With HSE03, we obtain for rhombohedral ordered In0.5Ga0.5Se [R3m, No. 160] a theoretical smallest direct gap of 0.823 eV.

With LDA, we obtain for a (0001) film of tantalum disilicide (film thickness ~9 Å) a density of states within about 0.2 eV of the Fermi level of 0.800 states/eV per atom.

With LDA, we obtain for the (001) surface plane of monoclinic ordered Zr0.5Ti0.5O2 [P2/c, No. 13] (d_slab = 12.7 Å) an ionization energy of 6.5 eV.

Calculations on a (111) film of ordered Ca0.25Sr0.75 (thickness ≈ 14 Å, Y substituted for the outermost Ca) with PBE yield a mean distance to the nearest neighbour of 3.961 Å, a height between the outermost atoms of 10.12 Å and a distance from a replaced site to the nearest atom of the rest of the film of 3.830 Å.